Relaxed structures from a DFT study of the aqueous cleavage of the Si-Ge bond of Si(GeH3)(OH)2-GeH3 (a cluster model of SiGe) by HF2⁻; 6 further explicit waters

They can include metastable forms and fragments. Learned potentials proposed many of the starting structures.

The reactants' complex (2 F, 2 Ge, 21 H, 8 O and 1 Si atoms, charge -1, singlet), relaxed in B3LYP-D4 in a continuum of water:
34
pbc="F F F"
O 0.598 0.278 1.229
Si 1.831 0.378 0.12
O 1.451 -0.414 -1.279
Ge 2.18 2.721 -0.235
Ge 3.776 -0.747 0.947
F -2.194 -1.763 -1.557
F -2.742 -2.063 2.321
O -1.761 2.531 -1.701
O -1.765 1.516 0.845
O -0.726 0.129 -2.638
O 0.058 -2.882 -0.762
O -3.214 -0.725 0.448
O -0.093 -2.18 1.897
H 0.33 -0.644 1.542
H -1.999 2.061 1.612
H 2.598 3.417 1.079
H 3.311 2.947 -1.262
H 0.918 3.436 -0.762
H 4.243 -0.142 2.289
H 3.491 -2.248 1.18
H 4.953 -0.642 -0.048
H -2.988 -1.408 1.396
H -1.766 2.264 -0.751
H -1.057 3.194 -1.764
H -2.73 0.133 0.592
H -0.872 1.128 1.041
H -1.332 -0.564 -2.263
H -1.106 0.994 -2.354
H -0.815 -2.522 -1.073
H 0.685 -2.164 -0.986
H 0.638 -0.136 -1.811
H -2.796 -1.159 -0.389
H -0.052 -2.551 0.98
H -1.054 -2.173 2.119

The products' complex (2 F, 2 Ge, 21 H, 8 O and 1 Si atoms, charge -1, singlet), relaxed in B3LYP-D4 in a continuum of water:
34
pbc="F F F"
O 0.499 0.303 1.238
Si 1.735 0.314 0.182
O 1.724 -0.956 -0.847
Ge 2.033 2.293 -1.107
Ge 0.113 3.474 2.471
F 3.036 0.148 1.149
F -2.631 -1.927 0.683
O -1.961 0.566 0.507
O -0.349 -1.002 -2.81
O -1.797 1.212 -2.178
O 0.923 -3.333 0.032
O -1.544 -3.041 -1.404
O -0.462 -2.294 2.084
H -0.046 -1.413 2.005
H 0.452 -0.914 -2.253
H 0.696 2.794 -1.682
H 2.64 3.415 -0.245
H 2.988 2.005 -2.282
H 1.588 3.059 2.602
H -0.058 4.907 3.012
H -0.771 2.517 3.287
H -2.005 -2.617 -0.626
H -2.277 -0.383 0.54
H -1.961 0.817 -0.448
H -0.849 -1.732 -2.363
H -1.182 1.961 -2.218
H -1.255 0.427 -2.457
H -0.461 0.453 0.927
H 1.489 -1.873 -0.515
H 1.572 -4.01 0.277
H -0.307 3.438 0.993
H -0.701 -3.357 -1.025
H 0.456 -3.068 0.873
H -1.328 -2.184 1.597

An intermediate (2 F, 2 Ge, 21 H, 8 O and 1 Si atoms, charge -1, singlet), relaxed in B3LYP-D4 in a continuum of water:
34
pbc="F F F"
O 1.069 -0.199 0.822
Si 1.738 -0.06 -0.716
O 0.799 0.646 -1.951
Ge 2.659 2.186 -0.168
Ge 3.879 -1.07 -1.216
F 1.042 -1.663 -1.178
F -4.342 -0.166 1.022
O -2.288 -0.256 2.851
O -1.408 2 -0.866
O -0.604 1.683 1.786
O -1.538 -2.286 -1.03
O -3.095 -0.071 -0.993
O -0.668 -2.171 1.659
H 0.535 -1.004 1.042
H -0.607 1.622 -1.294
H 3.561 2.789 -1.295
H 1.654 3.347 0.13
H 3.606 2.213 1.076
H 5.093 -0.179 -0.845
H 4.104 -2.424 -0.492
H 4.034 -1.378 -2.73
H -3.782 -0.122 0.113
H -3.072 -0.22 2.263
H -1.737 0.509 2.572
H -2.471 0.713 -0.958
H -1.173 2.03 0.089
H -0.148 2.386 2.272
H 0.104 1.053 1.487
H -0.588 -2.094 -1.213
H -1.782 -3.022 -1.611
H 0.337 0 -2.509
H -2.52 -0.879 -1.05
H -1.114 -2.372 0.811
H -1.276 -1.542 2.118

An intermediate (2 F, 2 Ge, 21 H, 8 O and 1 Si atoms, charge -1, singlet), relaxed in B3LYP-D4 in a continuum of water:
34
pbc="F F F"
O -1.884 0.039 -0.163
Si -1.457 1.531 -0.652
O 0.147 1.846 -0.496
Ge -2.258 1.884 -2.861
Ge 1.982 0.128 -2.587
F -2.123 2.592 0.384
F -0.56 -2.914 2.618
O 2.707 -1.06 0.852
O -1.981 -0.631 2.331
O -0.527 1.312 3.601
O 0.824 -2.948 0.706
O 1.543 1.284 1.789
O -0.677 -2.167 -1.371
H -1.902 -0.227 0.822
H 0.755 1.394 -1.176
H -1.804 3.26 -3.384
H -1.688 0.793 -3.787
H -3.796 1.816 -2.902
H 3.171 -0.712 -1.909
H 2.775 0.407 -3.942
H 1.229 -1.176 -3.146
H 2.318 -0.223 1.202
H 2.914 -0.865 -0.082
H 0.083 -2.928 1.738
H -1.477 -1.463 2.476
H -1.487 0.066 2.833
H -0.964 2.174 3.522
H 0.248 1.361 2.99
H 0.272 -2.681 -0.085
H 1.532 -2.245 0.787
H 2.216 1.966 1.942
H 1.063 1.567 0.972
H -0.053 -1.796 -2.024
H -1.139 -1.383 -0.995
